amorphous InGaZnO4 with a low mass density of 5.24 g cm⁻³, O atom (bonded to 2 In and 1 Ga; 2.55 Å from the defect) at an O vacancy holding one H (charge +1; as H on metal; the missing O was bonded to 1 In and 2 Zn; nearest metals Zn at 1.8 Å, In at 2.2 Å, Zn at 2.9 Å, Ga at 3.1 Å and Ga at 3.2 Å); LAK on r2SCAN geometries (remark: such values missed their lab check; a learned potential made the glass); oxygen-17 quadrupolar coupling C_Q 3.60 MHz